Computed values

Zr2InAl (I-4m2) by BLYP => density of states within about 0.2 eV of the Fermi energy 0.611 states/eV per atom, mean Fermi velocity ⟨v<sub>F</sub>⟩ 3.055 10⁵ m/s
intermetallic Ti<sub>4</sub>Nb<sub>3</sub>Pt<sub>2</sub> (P-3m1) by DFT (LDA) => density of states within about 0.2 eV of the Fermi energy 0.631 states/eV per atom
intermetallic Y<sub>2</sub>Rh<sub>2</sub>In (Immm) by WC => density of states within about 0.2 eV of the Fermi energy 0.622 states/eV per atom
Co4ZnGa3 (R-3m), (11-20) surface, 8.0 Å film by DFT-HSE06 (remark: doubtful: the cells may be in different spin or electronic states, so their differences needn't come from the stated change) => density of states within about 0.2 eV of the Fermi energy 0.377 states/eV per atom
barium silver antimonide (BaAg<sub>3</sub>Sb<sub>2</sub>) (C2/m), (110) slab, d<sub>slab</sub> = 13.2 Å by r2SCAN+SOC => density of states within about 0.2 eV of the Fermi energy 0.179 states/eV per atom
intermetallic ScNiAl<sub>2</sub>(001) surface (Cmcm), d<sub>slab</sub> = 13.3 Å by DFT-r2SCAN => density of states within about 0.2 eV of the Fermi energy 0.471 states/eV per atom
intermetallic Ti<sub>3</sub>Ru<sub>2</sub>Au(110) surface (P4/mmm), d<sub>slab</sub> = 8.6 Å by DFT-PBEsol => density of states within about 0.2 eV of the Fermi energy 0.934 states/eV per atom
Zr2CSi (Pmn21), (100) surface, 4.8 Å film by TM => density of states within about 0.2 eV of the Fermi energy 0.686 states/eV per atom
intermetallic WPd<sub>3</sub>, (100) thin film, ~9 Å thick ({0001} of the parent hexagonal lattice), outermost Pd replaced by Ni by HSE12s => density of states within about 0.2 eV of the Fermi energy 0.660 states/eV per atom
intermetallic V<sub>4</sub>Pd<sub>5</sub>(001) surface (I4/mmm), d<sub>slab</sub> = 5.5 Å by DFT-HSE06 => density of states within about 0.2 eV of the Fermi energy 0.555 states/eV per atom
scandium zirconium oxide (Sc<sub>2</sub>ZrO) (P6<sub>3</sub>/mmc), (11-20) slab, d<sub>slab</sub> = 4.7 Å by DFT-r2SCAN => density of states within about 0.2 eV of the Fermi energy 1.255 states/eV per atom
hafnium iron silicide (Hf<sub>4</sub>FeSi) (P4/mcc), (101) slab, d<sub>slab</sub> = 6.1 Å by DFT-HSE06 => density of states within about 0.2 eV of the Fermi energy 0.628 states/eV per atom